Q: What does r2SCAN meta-GGA give for SrYZn4 (space group P6/mmm, no. 191)?
A: The E_f is -0.38 eV/atom.

Q: What does r2SCAN meta-GGA give for Cu5ZnSi (space group Cmcm, no. 63)?
A: The E_f is -0.03 eV/atom.

Task: estimate the r²SCAN+rVV10 result for Rb2(O2)Br2 (space group P-3m1, no. 164).
Answer: E_f -1.30 eV/atom

Task: estimate the r2SCAN meta-GGA result for MgPdSn (space group F-43m).
Answer: E_f -0.55 eV/atom

Task: estimate the r2SCAN meta-GGA result for PdPtAgIn (space group F-43m, no. 216).
Answer: E_f -0.38 eV/atom

Task: estimate the r²SCAN+rVV10 result for Cs2SnBr4Cl2 (space group C2/m, no. 12).
Answer: E_f -1.57 eV/atom

Task: estimate the r²SCAN+rVV10 result for PdAl2Cl8 (space group P21/c).
Answer: E_f -1.50 eV/atom

Task: estimate the r2SCAN meta-GGA result for Ta2Rh6B (space group Fm-3m, no. 225).
Answer: E_f -0.63 eV/atom

Q: What does r2SCAN meta-GGA give for ScPd2Sb (space group Fm-3m, no. 225)?
A: The E_f is -0.85 eV/atom.

Q: What does r²SCAN+rVV10 give for Rb2Ac2ZrS6 (space group C2/m)?
A: The E_f is -2.04 eV/atom.

Q: What does r²SCAN+U give for Bi2CuMnO6 (space group C2, no. 5)?
A: The E_f is -1.37 eV/atom.

Task: estimate the r²SCAN+rVV10 result for LaPd2Bi2 (space group P4/nmm, no. 129).
Answer: E_f -0.71 eV/atom

Q: What does r2SCAN meta-GGA give for Li5Pt2Si (space group P-4m2, no. 115)?
A: The E_f is -0.60 eV/atom.

Q: What does r2SCAN meta-GGA give for TaAl2 (space group Cmcm)?
A: The E_f is -0.29 eV/atom.

Task: estimate the r2SCAN meta-GGA result for Ti5TaIn4 (space group P4/mmm).
Answer: E_f -0.19 eV/atom

Task: estimate the r²SCAN+rVV10 result for BaP4Te2 (space group Pnma, no. 62).
Answer: E_f -0.64 eV/atom

Q: What does r²SCAN+rVV10 give for La6SbSe5 (space group C2/m, no. 12)?
A: The E_f is -2.15 eV/atom.

Task: estimate the r2SCAN meta-GGA result for Cu4AgSn (space group F-43m, no. 216).
Answer: E_f 0.05 eV/atom

Q: What does r2SCAN meta-GGA give for Mg3Pd12Pt (space group P4/mmm)?
A: The E_f is -0.36 eV/atom.

Q: What does r2SCAN meta-GGA give for Ba8MgAg2 (space group Cm)?
A: The E_f is -0.05 eV/atom.

Task: estimate the r2SCAN meta-GGA result for Sr2Cu3Ga (space group Fmmm, no. 69).
Answer: E_f -0.14 eV/atom

Q: What does r2SCAN meta-GGA give for Y2RuPdAl4 (space group Amm2, no. 38)?
A: The E_f is -0.73 eV/atom.

Task: estimate the r2SCAN meta-GGA result for Mn3Cr9S16 (space group R3m, no. 160).
Answer: E_f -1.07 eV/atom

Q: What does r²SCAN+rVV10 give for Y3SiTe2 (space group Immm, no. 71)?
A: The E_f is -1.44 eV/atom.